With PBEsol, we obtain for 4H-carborundum (-3.6% biaxial strain in the (0001) plane) an electron effective mass of 0.34 mₑ. In the lab, unstrained SiC (4H, P63mc) shows an electron mass of 0.36 m_e (conductivity).